DFT results

formula & case & theory & remark & result \\
\hline
isolated slab of 6 cation layers cut parallel to the ($\bar{2}$01) plane of β-Ga$_2$O$_3$ (space group C2/m) & indexed on a 12.2 × 3.0 × 5.8 Å cell, 2×1 cell, with 2 × (O replaced by 2 F) on each face per 45 Å² cell & r²SCAN+rVV10 & not checked against measurements; the k-mesh can miss a band edge & bulk-referenced electron affinity (average of the two surfaces) 5.57 eV \\
free-standing Hf$_{0.5}$Zr$_{0.5}$O$_2$ slab (parent phase: antipolar orthorhombic Pbca, orientation: (100), cation layers: 6) & indexed on a 10.0 × 5.2 × 5.1 Å cell, Hf and Zr in alternate planes, at +3% biaxial strain, bare & HSE06 on r²SCAN+rVV10 geometries & not checked against measurements; the k-mesh can miss a band edge & bulk-referenced electron affinity (average of the two surfaces) 3.29 eV \\
slab model of the orthorhombic Pca21 ZrO$_2$ (011) surface (free-standing, 8 cation layers) & polar axis c, with 1 NH3 taken up on each face per 38 Å² cell & one-shot HSE06 on r²SCAN+rVV10 orbitals and geometries & not checked against measurements; it may have no barrier to the lower form; sensitive to the arrangement of H; only metastable; the k-mesh can miss a band edge & bulk-based EA of the positively polarized surface 0.72 eV; bulk-referenced electron affinity (negative polarization face) 2.66 eV \\
unsupported 8-cation-layer HfO$_2$ (100) slab cleaved from the tetragonal P42/nmc phase & indexed on a 3.6 × 3.6 × 5.2 Å cell, with 3 × (O added as a peroxide) on each face per 37 Å² cell & one-shot HSE06 on r²SCAN+rVV10 orbitals and geometries & not checked against measurements; it may have no barrier to the lower form; only metastable; the k-mesh can miss a band edge & EA (bulk band edge, higher-vacuum-level surface) 3.42 eV; E$_{vac}$ − E$_{CBM}$(bulk) at the face with the lower vacuum level 3.02 eV \\
free-standing rutile (P42/mnm) TiO$_2$(100) slab with 6 cation layers & at +2% biaxial strain, bare & HSE06 on r²SCAN+rVV10 geometries & not checked against measurements; the k-mesh can miss a band edge & bulk-referenced electron affinity (average of the two surfaces) 5.03 eV \\
unsupported (10$\bar{1}$0) nanosheet of 6 cation layers taken from the wurtzite polymorph of AlN (P6_3mc) & 2×1 cell, with 1 NH3 taken up on each face per 31 Å² cell & r²SCAN+rVV10 & not checked against measurements; sensitive to the arrangement of H; the k-mesh can miss a band edge & bulk-referenced electron affinity (average of the two surfaces) -0.41 eV \\
unsupported (110) thin film of fluorite-structured CeO$_2$ (Fm-3m) with 8 cation layers & with 1 × (O replaced by 2 F) on each face per 42 Å² cell & one-shot HSE06 on r²SCAN+rVV10 orbitals and geometries & not checked against measurements; one-shot gaps come out too wide in this compound; the k-mesh can miss a band edge & bulk-referenced electron affinity (average of the two surfaces) 3.93 eV \\